With PBEsol ΔSCF on r2SCAN+rVV10 geometries, we obtain for a surface Rh atom (bonded to 9 Rh, and to 2 C of the adsorbate; 0.2 Å above the adsorbate-free surface's top heavy atom) beside the adsorbed product of the step Cu(acac)2 → Cu(acac)* + acac* on clean Rh(111) surface (1.01 nm⁻² coverage) (remark: its lab check passed, but had no case like this; the product may have lower forms) a core-level Rh 3d5/2 binding energy (from the Fermi level, calibrated to one measured line) of 307.05 eV and a core-level Rh 3d5/2 binding-energy shift (relative to the substrate's own line) of -0.16 eV.